wurtzite GaN (space group P63mc), Mg on Ga's site next to Mn on Ga's site, charge -1, spin 2, about Cs symmetry, nucleus: Ga with 4 N at 1.92 to 1.96 Å, 3.21 Å from the atom with the most spin, mean of 2 alike; PBEsol on HSE06 geometries; quadrupole coupling eQVzz/h of ⁶⁹Ga: -10.6 MHz; net spin on the atom (in its Voronoi cell): 0.011 electrons